Calculated properties

* W2Mo (P-3m1, no. 164), -1.5% (0001) biaxial strain: PET-MAD-S 1.6 (machine-learned potential) volume 16 Å³/atom
* PtNi3GeSi3 (Pm, no. 6), +2% [100] uniaxial strain: DFT (PBEsol) volume 13 Å³/atom
* ordered Al0.5Sc0.5N (P4/mmm, no. 123): DFT (PBE) volume 10 Å³/atom
* CdZnO2 (R-3m): r2SCAN meta-GGA volume 11 Å³/atom